Calculated properties

[r²SCAN+rVV10] WRhNi2 (P4/mmm), on the lattice of TaRhNi2: average DOS within approximately ±0.2 eV of the Fermi level = 0.864 states/eV per atom, average Fermi velocity = 2.737 10⁵ m/s, electron spin polarization in an energy window around E_F = 32.14 %, maximum local spin moment = 0.420 Bohr magnetons